K4AtO6 [R-3c, no. 167]
functional: r2SCAN meta-GGA
theoretical band-gap energy: 0.0 eV

barium neptunium sulfide Ba3NpS6 [R-3c, no. 167]
functional: HSE06 hybrid DFT
theoretical band-gap energy: 1.6 eV

Ta3Fe [P21/m]
functional: r2SCAN meta-GGA
theoretical band-gap energy: 0.0 eV

zinc gallium aluminum selenide Zn3GaAlSe6 [R3, no. 146]
functional: HSE06 hybrid DFT
theoretical band-gap energy: 2.6 eV

Ca2Br3Cl [C2/m]
functional: HSE06 hybrid DFT
theoretical band-gap energy: 5.9 eV

thallium indium vanadium chloride Tl2InVCl6 [P-1, no. 2]
functional: HSE06 hybrid DFT
theoretical band-gap energy: 2.0 eV

nickel americium oxide Ni4AmO8 [C2/m, no. 12]
functional: HSE06 hybrid DFT
theoretical band-gap energy: 1.6 eV

cerium titanium vanadium oxide CeTiV2O6 [P1, no. 1]
functional: HSE06 hybrid DFT
theoretical band-gap energy: 2.0 eV

calcium lanthanum copper oxide CaLa2Cu2O6 [I4/mmm, no. 139]
functional: HSE06 hybrid DFT
theoretical band-gap energy: 2.9 eV

ordered AuIn0.5Ga1.5 [P-1, no. 2]
functional: r2SCAN meta-GGA
theoretical band-gap energy: 0.0 eV

langasite-type Ba3Zn3(TeO6)(PO4)2
functional: HSE06 hybrid DFT
theoretical band-gap energy: 5.0 eV

iridium indium sulfide IrIn4S [Imma, no. 74]
functional: HSE06 hybrid DFT
theoretical band-gap energy: 0.0 eV

Tm5Sb3 [Pnma]
functional: r2SCAN+rVV10
remark: 4f levels left out
theoretical band-gap energy: 0.0 eV

intermetallic TiCoNiRh [Pmmm, no. 47]
functional: r2SCAN meta-GGA
theoretical band-gap energy: 0.0 eV

cesium lithium ytterbium iodide Cs2LiYbI6 [Fm-3m, no. 225]
functional: HSE06 hybrid DFT
theoretical band-gap energy: 1.2 eV

Cs3AuI2 [Immm]
functional: HSE06 hybrid DFT
theoretical band-gap energy: 3.8 eV

Ba3Ge2Bi3 [C2/m]
functional: r2SCAN+rVV10
theoretical band-gap energy: 0.0 eV

Ba2Ca2SbAsO [I4mm, no. 107]
functional: HSE06 hybrid DFT
theoretical band-gap energy: 1.0 eV

C4H10N4O2 [P-1, no. 2]
functional: HSE06 hybrid DFT
theoretical band-gap energy: 6.4 eV

strontium magnesium molybdenum nitride Sr2MgMoN4 [Pmmn, no. 59]
functional: HSE06 hybrid DFT
theoretical band-gap energy: 2.6 eV

silver platinum oxide AgPtO3 [R-3, no. 148]
functional: HSE06 hybrid DFT
theoretical band-gap energy: 0.0 eV

Sc6GeS4 [Cmcm, no. 63]
functional: HSE06 hybrid DFT
theoretical band-gap energy: 0.0 eV

Li2SrPH [Cmcm, no. 63]
functional: r2SCAN meta-GGA
theoretical band-gap energy: 1.8 eV

intermetallic CeMgAg [P-62m, no. 189]
functional: r2SCAN meta-GGA
theoretical band-gap energy: 0.0 eV